* a-InGaZnO$_4$ at a low density of 5.24 g/cm³, O atom (bonded to 1 Ga and 2 Zn; 3.65 Å from the defect) at an O vacancy (charge +2; the missing O was bonded to 1 In, 1 Ga and 1 Zn; nearest metals Ga at 2.4 Å, In at 2.5 Å, Zn at 2.6 Å, Ga at 2.8 Å and Zn at 3.3 Å): LAK on r2SCAN geometries (remark: such values missed their lab check; a learned potential made the glass) ¹⁷O quadrupolar coupling constant C_Q 3.07 MHz
* gallium zinc oxide (amorphous, 1 Ga per 2 Zn), O atom (bonded to 2 Ga and 1 Zn at 1.83 to 1.93 Å) (the lower in coupling of 2 such), undefected host, quenched structure no. 3: r2SCAN with semicore states (remark: such values missed their lab check; a learned potential made the glass) ¹⁷O quadrupolar coupling constant C_Q 4.71 MHz
* indium gallium oxide (amorphous, 2 In per 1 Ga), O atom (of a hydroxyl; neighbours Ga at 1.98 Å (which has 5 O), In at 2.11 Å (6 O), In at 2.22 Å (6 O); H at 1.004 and 2.26 Å; 1.0 Å from the defect) at two interstitial H from a split H2 (charge 0; as one H on metal and a hydroxyl; the metals nearest to either H are In at 1.7 Å, Ga at 2.5 Å, In at 2.7 Å, In at 2.8 Å and In at 3.0 Å): r2SCAN meta-GGA (remark: such values missed their lab check; a learned potential made the glass) ¹⁷O quadrupolar coupling constant C_Q -4.68 MHz, quadrupole asymmetry parameter η 0.26
* indium gallium oxide (amorphous, 1 In per 5 Ga), O atom (bonded to 2 Ga at 1.77 to 1.81 Å), undefected host, quenched structure no. 6: LAK on r2SCAN geometries (remark: such values missed their lab check; a learned potential made the glass) ¹⁷O quadrupolar coupling constant C_Q 4.77 MHz
* amorphous In-Ga-Zn oxide (In:Ga:Zn = 2:1:2), O atom (bonded to 2 Ga and 1 Zn; 2.15 Å from the defect) at an O vacancy holding two H (charge +2; as one H on metal and a hydroxyl; the missing O was bonded to 3 In and 1 Zn; nearest metals Zn at 1.9 Å, In at 2.1 Å, In at 2.2 Å, Ga at 3.7 Å and In at 3.8 Å): r2SCAN meta-GGA (remark: such values missed their lab check; a learned potential made the glass) ¹⁷O quadrupolar coupling constant C_Q 3.65 MHz, quadrupole asymmetry parameter η 0.55
* gallium zinc oxide (amorphous, 1 Ga per 5 Zn), O atom (bonded to 1 Ga and 3 Zn; 2.95 Å from the defect) at interstitial H (charge -1; as H on metal; nearest metals Zn at 1.7 Å, Zn at 2.0 Å, Zn at 2.4 Å, Zn at 2.5 Å and Zn at 2.9 Å): LAK on r2SCAN geometries (remark: such values missed their lab check; a learned potential made the glass; usually not the lowest form at this charge) ¹⁷O quadrupolar coupling constant C_Q -2.73 MHz
* amorphous In-Ga-Zn oxide (In:Ga:Zn = 2:1:3), O atom (bonded to 1 In and 3 Zn; 2.75 Å from the defect) at an O vacancy holding one H (charge -1; as H on metal; the missing O was bonded to 3 In and 1 Zn; nearest metals In at 2.0 Å, In at 2.1 Å, Zn at 2.4 Å, Zn at 3.2 Å and Zn at 3.2 Å): HSE06 on r2SCAN geometries (remark: such values missed their lab check; a learned potential made the glass; it may ionize in a larger cell; metals trap two of the electrons, and in HSE06 such forms are almost never as stable as charge +1; includes a lasting rearrangement of the glass) ¹⁷O quadrupolar coupling constant C_Q -1.60 MHz
* amorphous Ga2O3, O atom (bonded to 3 Ga; 2.68 Å from the defect) at an O vacancy (charge 0; the missing O was bonded to 3 Ga; nearest metals Ga at 1.4 Å, Ga at 1.6 Å, Ga at 2.3 Å, Ga at 3.1 Å and Ga at 3.6 Å): HSE06 on r2SCAN geometries (remark: such values missed their lab check; a learned potential made the glass) ¹⁷O quadrupolar coupling constant C_Q 6.02 MHz
* indium gallium oxide (amorphous, 1 In per 1 Ga), O atom (bonded to 1 In and 2 Ga; 1.81 Å from the defect) at an O vacancy (charge 0; the missing O was bonded to 1 In and 2 Ga; nearest metals Ga at 1.4 Å, In at 1.9 Å, Ga at 2.2 Å, In at 3.6 Å and Ga at 3.7 Å): r2SCAN meta-GGA (remark: such values missed their lab check; a learned potential made the glass) ¹⁷O quadrupolar coupling constant C_Q 4.90 MHz, quadrupole asymmetry parameter η 0.57
* indium zinc oxide (amorphous, 2 In per 1 Zn), O atom (bonded to 4 In at 2.11 to 2.30 Å), undefected host, quenched structure no. 4: LAK on r2SCAN geometries (remark: such values missed their lab check; a learned potential made the glass) ¹⁷O quadrupolar coupling constant C_Q 4.02 MHz
* gallium zinc oxide (amorphous, 1 Ga per 1 Zn), O atom (of a hydroxyl; neighbours Ga at 1.88 Å (which has 5 O), Zn at 2.02 Å (4 O); H at 0.994 Å; 0.99 Å from the defect) at interstitial H (charge +1; as a hydroxyl; nearest metals Zn at 2.2 Å, Ga at 2.3 Å, Zn at 2.4 Å, Zn at 2.6 Å and Ga at 2.6 Å): r2SCAN meta-GGA (remark: such values missed their lab check; a learned potential made the glass; the sign means little, as η is near 1) ¹⁷O quadrupolar coupling constant C_Q -4.95 MHz, quadrupole asymmetry parameter η 0.94
* amorphous mixed oxide of indium, gallium and zinc in the atomic proportions 1:3:2, O atom (bonded to 2 Ga and 1 Zn; 3.60 Å from the defect) at an O vacancy (charge 0; the missing O was bonded to 1 Ga and 3 Zn; nearest metals Zn at 1.2 Å, Ga at 1.4 Å, Zn at 3.0 Å, Zn at 3.2 Å and Ga at 3.2 Å): HSE06 on r2SCAN geometries (remark: such values missed their lab check; a learned potential made the glass; includes a lasting rearrangement of the glass) ¹⁷O quadrupolar coupling constant C_Q -4.28 MHz
* indium zinc oxide (amorphous, 5 In per 1 Zn), O atom (neighbours In at 2.17 Å (which has 5 O), In at 2.20 Å (5 O), In at 2.29 Å (5 O), In at 2.45 Å (5 O); 2.4 Å from the defect) at an O vacancy (charge +2; the missing O was bonded to 3 In; nearest metals In at 2.5 Å, In at 2.6 Å, In at 2.6 Å, In at 3.4 Å and In at 3.4 Å): r2SCAN meta-GGA (remark: such values missed their lab check; a learned potential made the glass) ¹⁷O quadrupolar coupling constant C_Q 2.59 MHz, quadrupole asymmetry parameter η 0.54
* amorphous mixed oxide of indium, gallium and zinc in the atomic proportions 2:3:1, O atom (bonded to 1 In and 2 Ga; 2.43 Å from the defect) at interstitial H (charge -1; as H on metal; nearest metals Ga at 1.7 Å, In at 1.9 Å, Ga at 2.8 Å, Ga at 3.0 Å and Ga at 3.0 Å): HSE06 on r2SCAN geometries (remark: such values missed their lab check; a learned potential made the glass; usually not the lowest form at this charge) ¹⁷O quadrupolar coupling constant C_Q 6.65 MHz
* amorphous mixed oxide of indium, gallium and zinc in the atomic proportions 10:1:1, O atom (bonded to 1 In, 1 Ga and 1 Zn; to 2 In and 1 Ga without the defect; 2.85 Å from the defect) at interstitial H (charge -1; as a hydroxyl; nearest metals Ga at 2.5 Å, In at 2.7 Å, In at 2.9 Å, In at 2.9 Å and In at 2.9 Å): HSE06 on r2SCAN geometries (remark: such values missed their lab check; a learned potential made the glass; metals trap two of the electrons, and in HSE06 such forms are almost never as stable as charge +1) ¹⁷O quadrupolar coupling constant C_Q -4.87 MHz
* amorphous In$_2$O$_3$, O atom (bonded to 3 In; 3.26 Å from the defect) at interstitial H (charge -1; as H on metal; nearest metals In at 1.8 Å, In at 2.0 Å, In at 2.9 Å, In at 3.1 Å and In at 3.1 Å): r2SCAN meta-GGA (remark: such values missed their lab check; a learned potential made the glass; usually not the lowest form at this charge; includes a lasting rearrangement of the glass) ¹⁷O quadrupolar coupling constant C_Q 3.75 MHz, quadrupole asymmetry parameter η 0.78
* amorphous mixed oxide of indium, gallium and zinc in the atomic proportions 3:2:1, O atom (bonded to 1 In and 2 Ga; 2.62 Å from the defect) at an O vacancy holding two H (charge 0; as two H on metals; the missing O was bonded to 1 In, 1 Ga and 1 Zn; nearest metals Ga at 1.8 Å, Zn at 1.9 Å, In at 2.2 Å, Ga at 3.2 Å and Ga at 3.5 Å): r2SCAN meta-GGA (remark: such values missed their lab check; a learned potential made the glass) ¹⁷O quadrupolar coupling constant C_Q 5.87 MHz, quadrupole asymmetry parameter η 0.37
* indium gallium oxide (amorphous, 3 In per 1 Ga), O atom (bonded to 4 In at 2.09 to 2.56 Å), undefected host, quenched structure no. 6: r2SCAN with semicore states (remark: such values missed their lab check; a learned potential made the glass; the sign means little, as η is near 1) ¹⁷O quadrupolar coupling constant C_Q -2.37 MHz
* amorphous mixed oxide of indium, gallium and zinc in the atomic proportions 1:4:1, O atom (bonded to 3 Ga; 3.87 Å from the defect) at interstitial H (charge -1; as a hydroxyl; nearest metals Ga at 2.3 Å, Ga at 2.5 Å, Ga at 2.5 Å, Ga at 2.6 Å and Ga at 2.7 Å): LAK on r2SCAN geometries (remark: such values missed their lab check; a learned potential made the glass; it may ionize in a larger cell; metals trap two of the electrons, and in HSE06 such forms are almost never as stable as charge +1) ¹⁷O quadrupolar coupling constant C_Q 4.84 MHz
* amorphous mixed oxide of indium, gallium and zinc in the atomic proportions 1:2:1, O atom (bonded to 2 In and 1 Ga; 3.62 Å from the defect) at interstitial H (charge -1; as a hydroxyl; nearest metals Ga at 2.4 Å, Ga at 2.5 Å, In at 3.1 Å, Ga at 3.3 Å and Ga at 3.3 Å): LAK on r2SCAN geometries (remark: such values missed their lab check; a learned potential made the glass; metals trap two of the electrons, and in HSE06 such forms are almost never as stable as charge +1; includes a lasting rearrangement of the glass) ¹⁷O quadrupolar coupling constant C_Q 4.19 MHz
* amorphous In-Ga-Zn oxide (In:Ga:Zn = 1:1:2), O atom (bonded to 2 In and 1 Ga; 3.39 Å from the defect) at interstitial H (charge +1; as a hydroxyl; nearest metals Zn at 2.3 Å, Zn at 2.4 Å, Ga at 2.8 Å, Zn at 3.1 Å and Ga at 3.2 Å): LAK on r2SCAN geometries (remark: such values missed their lab check; a learned potential made the glass) ¹⁷O quadrupolar coupling constant C_Q 4.03 MHz
* amorphous In-Zn oxide (In:Zn = 1:2), O atom (bonded to 2 In and 2 Zn; 2.98 Å from the defect) at an O vacancy (charge 0; the missing O was bonded to 2 In and 2 Zn; nearest metals In at 1.5 Å, Zn at 1.9 Å, Zn at 2.4 Å, In at 2.5 Å and Zn at 2.9 Å): HSE06 on r2SCAN geometries (remark: such values missed their lab check; a learned potential made the glass; includes a lasting rearrangement of the glass) ¹⁷O quadrupolar coupling constant C_Q 3.51 MHz
* indium zinc oxide (amorphous, 1 In per 3 Zn), O atom (bonded to 1 In and 3 Zn; 3.31 Å from the defect) at an O vacancy (charge +2; the missing O was bonded to 4 Zn; nearest metals Zn at 2.2 Å, Zn at 2.4 Å, Zn at 2.5 Å, Zn at 2.8 Å and Zn at 3.5 Å): HSE06 on r2SCAN geometries (remark: such values missed their lab check; a learned potential made the glass; the sign means little, as η is near 1) ¹⁷O quadrupolar coupling constant C_Q 2.57 MHz
* gallium zinc oxide (amorphous, 5 Ga per 1 Zn), O atom (bonded to 3 Ga; 3.53 Å from the defect) at interstitial H (charge -1; as a hydroxyl; nearest metals Ga at 2.4 Å, Ga at 2.6 Å, Zn at 2.7 Å, Ga at 3.0 Å and Ga at 3.2 Å): r2SCAN meta-GGA (remark: such values missed their lab check; a learned potential made the glass; metals trap two of the electrons; includes a lasting rearrangement of the glass) ¹⁷O quadrupolar coupling constant C_Q 7.09 MHz, quadrupole asymmetry parameter η 0.15